Computed values

compound  symmetry  system  method  remark  axial ⁹¹Zr hyperfine coupling b (A∥ = a + 2b) [MHz]
m-ZrO₂  -  H in an interstitial position, charge 0, spin 1/2, about C1 symmetry, nucleus: Zr with 7 O at 2.05 to 2.30 Å, 5.71 Å from the atom with the most spin  r2SCAN on HSE06 geometries  hardly checked against measurements for such a metal; this charge is never the stable one; the orbital term is left out, and may be large; the isotropic part lacks core polarization; in a test radical the isotropic part was over 25% off the all-electron value  0.45
HfZrO₄  Pc  Zr-site vacancy, polar orthorhombic phase, Hf and Zr in alternate (001) planes, charge -1, spin 1/2, about C1 symmetry, nucleus: Zr with 7 O at 2.09 to 2.32 Å, 2.98 Å from the atom with the most spin  DD-PBE0 on HSE06 geometries  the state is in doubt; the isotropic part lacks core polarization  -4.24